First-principles data

[LDA] Cu2CrS4 (space group P-42m), 2D form, 2 layers: theoretical minimum direct band gap = 0.661 eV
[r2SCAN] Ti3B3N (space group Cmcm), (001) surface, 7.5 Å film: surface energy σ = 3.4 J/m^2
[GAM] MgPtPdGe (space group F-43m): D(E) averaged from about 0.4 eV below to about 0.4 eV above EF = 0.448 states/eV per atom
[LDA] Cu4AuSn (space group C2): ΔHf = 0.0 eV/atom
[HSE06] BaSrIrGa (space group R3m), (11-20) surface, 8.7 Å film: electron work function = 2.7 eV
[PBEsol] Ga3Al2N2Sb3 (space group Cm): D(E) averaged from about 0.4 eV below to about 0.4 eV above EF = 0.175 states/eV per atom
[MS1] La8Sb5S3 (space group R-3m): mean atomic volume = 31 A^3/atom
[PBEsol] K2Ni4Te3Se (space group Amm2): mean atomic volume = 22 A^3/atom